DFT results

BaO (space group P6₃/mmc), electrons by r2SCAN with spin–orbit coupling → Seebeck coefficient (1e+18 cm⁻³ doping, 300 K) -386 uV/K, Seebeck coefficient (1e+19 cm⁻³ doping, 300 K) -197 uV/K, Seebeck coefficient (1e+20 cm⁻³ doping, 300 K) -73 uV/K, Seebeck coefficient (1e+21 cm⁻³ doping, 300 K) -35 uV/K
Tb2Ti2O7 (space group Fd-3m), electrons by r2SCAN with spin–orbit coupling → Seebeck coefficient (1e+18 cm⁻³ doping, 300 K) -561 uV/K, Seebeck coefficient (1e+19 cm⁻³ doping, 300 K) -365 uV/K, Seebeck coefficient (1e+20 cm⁻³ doping, 300 K) -187 uV/K, Seebeck coefficient (1e+21 cm⁻³ doping, 300 K) -100 uV/K
LiVO(PO4) (space group Pnma), at 600 K by r2SCAN+U → 50% quantile of the κL-weighted phonon frequency distribution for a 100 nm grain size 96 cm⁻¹, 90% quantile of the κL-weighted phonon frequency distribution for a 100 nm grain size 843 cm⁻¹
Ca₃Ga₂N₄ (space group C2/m) by r2SCAN → average on-site harmonic force constant for calcium 137 N/m, average on-site harmonic force constant for gallium 248 N/m, average on-site harmonic force constant for nitrogen 180 N/m